{"compound": "Al0.67Sc0.33N in the flat-layer P6_3/mmc-type hexagonal structure (planarity imposed), 2.08% of cation sites occupied by Lu", "system": "relaxed lattice parameters and positions (zero stress), one Al31Sc16LuN48 SQS, no configurational averaging", "method": "r2SCAN", "remark": "not checked against measurements", "ΔE vs. wurtzite (B4) [meV per formula unit]": 83.4}
{"compound": "B3-type GaN with Sc at 33.3% cation-site occupancy", "system": "relaxed lattice parameters and positions (zero stress), one Ga32Sc16N48 SQS, no configurational averaging", "method": "HSE06 on r2SCAN+rVV10 geometries", "remark": "not checked against measurements", "ΔE vs. wurtzite (B4) [meV per formula unit]": 35.8}
{"compound": "B1-phase Al0.75Sc0.25N with Ga occupying 25% of cation sites", "system": "relaxed lattice parameters and positions (zero stress), one Al24Sc12Ga12N48 SQS, no configurational averaging", "method": "r2SCAN+rVV10", "remark": "this method missed its lab check", "ΔE vs. wurtzite (B4) [meV per formula unit]": 280.0}
{"compound": "rock salt-type GaN:Ca,Ta (16.7% Ca, 8.33% Ta, relative to all cations)", "system": "relaxed lattice parameters and positions (zero stress), one Ga36Ca8Ta4N48 SQS, no configurational averaging", "method": "PBEsol", "remark": "the same calculation in r2SCAN+rVV10 missed its lab check", "ΔE vs. wurtzite (B4) [meV per formula unit]": 428.6}
{"compound": "rock salt-type AlN:Zn,V (4.17% Zn, 2.08% V, relative to all cations)", "system": "relaxed lattice parameters and positions (zero stress), one Al45Zn2VN48 SQS, no configurational averaging", "method": "r2SCAN+rVV10", "remark": "this method missed its lab check", "ΔE vs. wurtzite (B4) [meV per formula unit]": 314.4}
{"compound": "Mg-doped Al0.75Sc0.25N in the planar-constrained layered hexagonal phase (6.25% cation substitution, compensating vacancies at 2.08% of N sites)", "system": "relaxed lattice parameters and positions (zero stress), one Al33Sc12Mg3N47 SQS, no configurational averaging", "method": "LDA", "remark": "not checked against measurements", "ΔE vs. wurtzite (B4) [meV per formula unit]": 39.1}
{"compound": "rock salt-type GaN:Zn,Mo (6.25% Zn, 2.08% Mo, relative to all cations)", "system": "relaxed lattice parameters and positions (zero stress), one Ga44Zn3MoN48 SQS, no configurational averaging", "method": "r2SCAN+rVV10", "remark": "this method missed its lab check", "ΔE vs. wurtzite (B4) [meV per formula unit]": 819.2}
{"compound": "Mg-Ti co-doped h-BN-like GaN (16.7% Mg, 16.7% Ti of cation sites), constrained to be planar", "system": "relaxed lattice parameters and positions (zero stress), one Ga32Mg8Ti8N48 SQS, no configurational averaging", "method": "HSE06 on r2SCAN+rVV10 geometries", "remark": "not checked against measurements", "ΔE vs. wurtzite (B4) [meV per formula unit]": 259.4}
{"compound": "Zn-Hf co-doped h-BN-like GaN (25% Zn, 25% Hf of cation sites), constrained to be planar", "system": "relaxed lattice parameters and positions (zero stress), one Ga24Zn12Hf12N48 SQS, no configurational averaging", "method": "r2SCAN", "remark": "not checked against measurements", "ΔE vs. wurtzite (B4) [meV per formula unit]": 201.0}
{"compound": "layered hexagonal (held flat) AlN with Mg on 16.7% of the cation sites and Zr on 16.7% of the cation sites", "system": "stress-free, one quasi-random Al32Mg8Zr8N48 cell", "method": "PBEsol", "remark": "not checked against measurements", "ΔE vs. wurtzite (B4) [meV per formula unit]": 68.5}
{"compound": "Mg-Ti co-doped h-BN-like AlN (16.7% Mg, 16.7% Ti of cation sites), constrained to be planar", "system": "relaxed lattice parameters and positions (zero stress), one Al32Mg8Ti8N48 SQS, no configurational averaging", "method": "LDA", "remark": "not checked against measurements", "ΔE vs. wurtzite (B4) [meV per formula unit]": 32.4}
{"compound": "Al0.67Sc0.33N in the flat-layer P6_3/mmc-type hexagonal structure (planarity imposed), 25% of cation sites occupied by Ga", "system": "relaxed lattice parameters and positions (zero stress), one Al20Sc16Ga12N48 SQS, no configurational averaging", "method": "HSE06 on r2SCAN+rVV10 geometries", "remark": "not checked against measurements", "ΔE vs. wurtzite (B4) [meV per formula unit]": 138.6}
{"compound": "zinc blende AlN co-doped with 4.17% Mg and 2.08% Ta on the cation sites", "system": "relaxed lattice parameters and positions (zero stress), one Al45Mg2TaN48 SQS, no configurational averaging", "method": "r2SCAN", "remark": "not checked against measurements", "ΔE vs. wurtzite (B4) [meV per formula unit]": 62.8}
{"compound": "layered hexagonal AlN kept flat, O substituting on 6.25% of the anion sites, with vacancies on 2.08% of the cation sites compensating", "system": "Al47N45O3 supercell, zero stress", "method": "r2SCAN", "remark": "not checked against measurements", "ΔE vs. wurtzite (B4) [meV per formula unit]": 208.6}
{"compound": "zinc blende GaN co-doped with 16.7% Mg and 16.7% Hf on the cation sites", "system": "relaxed lattice parameters and positions (zero stress), one Ga32Mg8Hf8N48 SQS, no configurational averaging", "method": "PBEsol", "remark": "not checked against measurements", "ΔE vs. wurtzite (B4) [meV per formula unit]": 22.5}
{"compound": "zinc blende GaN with Mg on 6.25% of the cation sites and compensating vacancies on 2.08% of the N sites", "system": "stress-free, one quasi-random Ga45Mg3N47 cell", "method": "r2SCAN", "remark": "not checked against measurements", "ΔE vs. wurtzite (B4) [meV per formula unit]": 15.3}
{"compound": "GaN in the flat-layer P6_3/mmc-type hexagonal structure (planarity imposed), 4.17% of cation sites occupied by Sb", "system": "relaxed lattice parameters and positions (zero stress), one Ga46Sb2N48 SQS, no configurational averaging", "method": "LDA", "remark": "not checked against measurements", "ΔE vs. wurtzite (B4) [meV per formula unit]": 482.6}
{"compound": "B3-type AlN with Sc at 41.7% cation-site occupancy", "system": "relaxed lattice parameters and positions (zero stress), one Al28Sc20N48 SQS, no configurational averaging", "method": "r2SCAN+rVV10", "remark": "not checked against measurements", "ΔE vs. wurtzite (B4) [meV per formula unit]": 156.6}
{"compound": "B3-type AlN with Ga at 16.7% cation-site occupancy", "system": "relaxed lattice parameters and positions (zero stress), one Al40Ga8N48 SQS, no configurational averaging", "method": "LDA", "remark": "not checked against measurements", "ΔE vs. wurtzite (B4) [meV per formula unit]": 35.2}
{"compound": "B3-type AlN with Yb at 4.17% cation-site occupancy", "system": "relaxed lattice parameters and positions (zero stress), one Al46Yb2N48 SQS, no configurational averaging", "method": "LDA", "remark": "not checked against measurements", "ΔE vs. wurtzite (B4) [meV per formula unit]": 51.6}
{"compound": "rock salt AlN with Zn on 2.08% of the cation sites and O on 2.08% of the anion sites", "system": "stress-free, one quasi-random Al47ZnN47O cell", "method": "HSE06 on r2SCAN+rVV10 geometries", "remark": "the same calculation in r2SCAN+rVV10 missed its lab check", "ΔE vs. wurtzite (B4) [meV per formula unit]": 301.4}
{"compound": "rock salt-type AlN:Ca,Ta (8.33% Ca, 4.17% Ta, relative to all cations)", "system": "relaxed lattice parameters and positions (zero stress), one Al42Ca4Ta2N48 SQS, no configurational averaging", "method": "PBEsol", "remark": "the same calculation in r2SCAN+rVV10 missed its lab check", "ΔE vs. wurtzite (B4) [meV per formula unit]": 220.3}
{"compound": "B3-type AlN with Sc at 25% cation-site occupancy", "system": "relaxed lattice parameters and positions (zero stress), one Al36Sc12N48 SQS, no configurational averaging", "method": "PBEsol", "remark": "not checked against measurements", "ΔE vs. wurtzite (B4) [meV per formula unit]": 64.6}
{"compound": "B3-type AlN with Sc at 25% cation-site occupancy", "system": "relaxed lattice parameters and positions (zero stress), one Al36Sc12N48 SQS, no configurational averaging", "method": "HSE06 on r2SCAN+rVV10 geometries", "remark": "not checked against measurements", "ΔE vs. wurtzite (B4) [meV per formula unit]": 103.7}
{"compound": "rock salt-type AlN:Ca,Zr (25% Ca, 25% Zr, relative to all cations)", "system": "relaxed lattice parameters and positions (zero stress), one Al24Ca12Zr12N48 SQS, no configurational averaging", "method": "r2SCAN", "remark": "the same calculation in r2SCAN+rVV10 missed its lab check", "ΔE vs. wurtzite (B4) [meV per formula unit]": 125.8}
{"compound": "Mg-Zr co-doped h-BN-like AlN (12.5% Mg, 12.5% Zr of cation sites), constrained to be planar", "system": "relaxed lattice parameters and positions (zero stress), one Al36Mg6Zr6N48 SQS, no configurational averaging", "method": "r2SCAN+rVV10", "remark": "not checked against measurements", "ΔE vs. wurtzite (B4) [meV per formula unit]": 116.9}
{"compound": "B3-type GaN with B at 25% cation-site occupancy", "system": "relaxed lattice parameters and positions (zero stress), one Ga36B12N48 SQS, no configurational averaging", "method": "LDA", "remark": "not checked against measurements", "ΔE vs. wurtzite (B4) [meV per formula unit]": 10.7}
{"compound": "Zn-Si co-doped h-BN-like GaN (4.17% Zn, 4.17% Si of cation sites), constrained to be planar", "system": "relaxed lattice parameters and positions (zero stress), one Ga44Zn2Si2N48 SQS, no configurational averaging", "method": "r2SCAN", "remark": "not checked against measurements", "ΔE vs. wurtzite (B4) [meV per formula unit]": 492.1}
{"compound": "Hf-substituted Al0.75Sc0.25N in the zinc blende structure, 12.5% of cation sites, charge-balanced by empty cation sites (4.17% of cation sites)", "system": "relaxed lattice parameters and positions (zero stress), one Al28Sc12Hf6N48 SQS, no configurational averaging", "method": "HSE06 on r2SCAN+rVV10 geometries", "remark": "not checked against measurements", "ΔE vs. wurtzite (B4) [meV per formula unit]": 160.9}
{"compound": "rock salt ZnO with Sr on 8.33% of the cation sites", "system": "stress-free, one quasi-random Zn44Sr4O48 cell", "method": "HSE06 on r2SCAN+rVV10 geometries", "remark": "the same calculation in r2SCAN+rVV10 missed its lab check", "ΔE vs. wurtzite (B4) [meV per formula unit]": 254.6}
{"compound": "graphitic-like hexagonal GaN (planarity enforced) with all-Sc cation columns along c making up 50% of the cation sites", "system": "Ga24Sc24N48 supercell, zero stress", "method": "PBEsol", "remark": "not checked against measurements", "ΔE vs. wurtzite (B4) [meV per formula unit]": 69.1}
{"compound": "B1-phase AlN with Lu occupying 4.17% of cation sites", "system": "relaxed lattice parameters and positions (zero stress), one Al46Lu2N48 SQS, no configurational averaging", "method": "LDA", "remark": "the same calculation in r2SCAN+rVV10 missed its lab check", "ΔE vs. wurtzite (B4) [meV per formula unit]": 204.6}